Calculated properties

GGA-PBE predicts that the (1 1 0) tetragonal Ni₂ZnGa surface (space group P4/mmm) (6.1-Å-thick slab) (remark: doubtful: it includes the strain energy of another functional's geometry) has a surface energy of 1.13 J/m2.